Task: estimate the harmonic transition-state theory on RPBE//rev-vdW-DF2 result for decomposition of adsorbed CCHCHC to adsorbed CHCHC and adsorbed atomic carbon on the Ir(111) surface.
Answer: log10(k1/s⁻¹), forward step, T = 200 °C -4.3, log10(k1/s⁻¹), forward step, T = 300 °C -1.2, log10(k1/s⁻¹), forward step, T = 400 °C 0.9 and lg(k_rev/s⁻¹) at 300 °C, site-normalised, unit coverages 3.3

Task: estimate the harmonic transition-state theory on RPBE//rev-vdW-DF2 result for conversion of surface-bound cyclo[C(CHC)CHCHCHCHCH] to cyclo[C(CC)CHCHCHCHCH] by O adatoms, with OH* as co-product, on Mo(111).
Answer: base-10 logarithm of the per-site forward rate constant in s⁻¹ at 200 °C and unit coverages -0.7, base-10 logarithm of the per-site forward rate constant in s⁻¹ at 300 °C and unit coverages 1.8, base-10 logarithm of the per-site forward rate constant in s⁻¹ at 400 °C and unit coverages 3.6 and lg(k_rev/s⁻¹) at 300 °C, site-normalised, unit coverages 4.2

Q: What does harmonic transition-state theory on RPBE//rev-vdW-DF2 give for Mo(NH)Cl* → MoNCl* + H* on the Mo/N-terminated β-Mo2N(001) surface?
A: The log10(k1/s⁻¹), forward step, T = 200 °C is 3.0, the log10(k1/s⁻¹), forward step, T = 300 °C is 4.8, the log10(k1/s⁻¹), forward step, T = 400 °C is 6.0 and the lg(k_rev/s⁻¹) at 300 °C, site-normalised, unit coverages is 3.9.

Q: What does harmonic transition-state theory on optB88-vdW//rev-vdW-DF2 give for the surface dissociation step CH3OH* + * → CH3O* + H* on Al/Sc-terminated Al3Sc(111) (remark: the same calculation in rev-vdW-DF2 missed its lab check on barriers)?
A: The log10(k1/s⁻¹), forward step, T = 200 °C is 8.6, the log10(k1/s⁻¹), forward step, T = 300 °C is 9.3, the log10(k1/s⁻¹), forward step, T = 400 °C is 9.9, the lg(k_rev/s⁻¹) at 300 °C, site-normalised, unit coverages is -2.5 and the log10 of the reaction probability per gas-surface collision at 300 °C is 0.0.

Task: estimate the harmonic transition-state theory on rev-vdW-DF2 result for the reaction CH* → C* + H* on Si-terminated tetragonal WSi2(112) (remark: this method missed its lab check on barriers; the surface itself rearranges).
Answer: log10(k1/s⁻¹), forward step, T = 200 °C -5.4, log10(k1/s⁻¹), forward step, T = 300 °C -2.1, log10(k1/s⁻¹), forward step, T = 400 °C 0.2 and lg(k_rev/s⁻¹) at 300 °C, site-normalised, unit coverages 4.2

Task: estimate the harmonic transition-state theory on optB88-vdW//rev-vdW-DF2 result for the reaction CH3CH2CH2* → CH3CH2CH* + H* on Si-terminated Mo3Si(110) (remark: the same calculation in rev-vdW-DF2 missed its lab check on barriers).
Answer: log10(k1/s⁻¹), forward step, T = 200 °C 4.1, log10(k1/s⁻¹), forward step, T = 300 °C 5.7, log10(k1/s⁻¹), forward step, T = 400 °C 6.8 and lg(k_rev/s⁻¹) at 300 °C, site-normalised, unit coverages 11.4

Task: estimate the harmonic transition-state theory on RPBE//rev-vdW-DF2 result for the reaction NiCp2* → Ni(cyclo[CCHCHCHCH])(Cp)* + H* on Ni/Si-terminated NiSi(111) precovered with 1.3 (Cp) per nm² (surface cell area 1.54 nm²) (remark: may be too fast, as any rise to the separated fragments isn't counted).
Answer: log10(k1/s⁻¹), forward step, T = 200 °C 5.4, log10(k1/s⁻¹), forward step, T = 300 °C 6.9 and log10(k1/s⁻¹), forward step, T = 400 °C 8.0

Task: estimate the harmonic transition-state theory on optB88-vdW//rev-vdW-DF2 result for the reaction Ir(cod)* → Ir* + cod* on Al/Ir-terminated IrAl(110) (cod: 1,5-cyclooctadiene) (remark: the same calculation in rev-vdW-DF2 missed its lab check on barriers; a much lower path may exist; DFT didn't follow the whole path).
Answer: log10(k1/s⁻¹), forward step, T = 200 °C -13.5, log10(k1/s⁻¹), forward step, T = 300 °C -8.9, log10(k1/s⁻¹), forward step, T = 400 °C -5.7 and lg(k_rev/s⁻¹) at 300 °C, site-normalised, unit coverages 4.0

Q: What does harmonic transition-state theory on optB88-vdW//rev-vdW-DF2 give for the elementary step AlHF* + * → AlF* + H* on RuAl(100) with Al termination (remark: the same calculation in rev-vdW-DF2 missed its lab check on barriers)?
A: The log10(k1/s⁻¹), forward step, T = 200 °C is 5.8, the log10(k1/s⁻¹), forward step, T = 300 °C is 7.1, the log10(k1/s⁻¹), forward step, T = 400 °C is 8.0 and the lg(k_rev/s⁻¹) at 300 °C, site-normalised, unit coverages is 11.1.

Task: estimate the harmonic transition-state theory on rev-vdW-DF2 result for the decomposition of adsorbed (CH3)3CN to adsorbed CH3C(CH2)(CH3)N and adsorbed H on silicon-terminated tetragonal MoSi2(112) with 16.9 extra silicon atoms preadsorbed per square nanometer (surface cell area 1.24 nm²) (remark: this method missed its lab check on clean surfaces' barriers; the surface itself rearranges; the layer rearranges into a lower form than its reference; the layer has a lower arrangement that the search missed; counts from the reactant's rearranged layer).
Answer: log10(k1/s⁻¹), forward step, T = 200 °C -7.7, log10(k1/s⁻¹), forward step, T = 300 °C -4.2, log10(k1/s⁻¹), forward step, T = 400 °C -1.7 and lg(k_rev/s⁻¹) at 300 °C, site-normalised, unit coverages -9.8

Q: What does harmonic transition-state theory on optB88-vdW//rev-vdW-DF2 give for the reaction Ni(EtCp)* → Ni* + (EtCp)* on Ni(111) (remark: the same calculation in rev-vdW-DF2 missed its lab check on barriers; the saddle has no imaginary mode on a rigid slab; DFT didn't follow the whole path)?
A: The log10(k1/s⁻¹), forward step, T = 200 °C is 5.4, the log10(k1/s⁻¹), forward step, T = 300 °C is 6.6, the log10(k1/s⁻¹), forward step, T = 400 °C is 7.4 and the lg(k_rev/s⁻¹) at 300 °C, site-normalised, unit coverages is 9.6.

Task: estimate the harmonic transition-state theory on rev-vdW-DF2 result for the surface reaction CF3C(O)CHC(CF)O_ads → CC(O)CHC(CF3)O_ads + F_ads on single-crystal Ru(0001) (remark: this method missed its lab check on barriers).
Answer: log10(k1/s⁻¹), forward step, T = 200 °C 8.4, log10(k1/s⁻¹), forward step, T = 300 °C 9.2, log10(k1/s⁻¹), forward step, T = 400 °C 9.8 and lg(k_rev/s⁻¹) at 300 °C, site-normalised, unit coverages 2.4